{"formula": "hexagonal lanthana", "sg": "#164", "case": "nickel incorporated on the lanthanum sublattice (Ni_La), charge +1, spin 2, about Cs symmetry, nucleus: La with 7 O at 2.35 to 2.79 Å, 3.93 Å from the atom with the most spin, mean of 2 alike", "xc": "DD-PBE0 on HSE06 geometries", "remark": "hardly checked against measurements for such a metal; a lower, rearranged state exists; the isotropic part lacks core polarization", "A_iso(¹³⁹La) [MHz]": 4.80, "anisotropic ¹³⁹La hyperfine coupling constant b (A∥ = a + 2b) [MHz]": 0.98}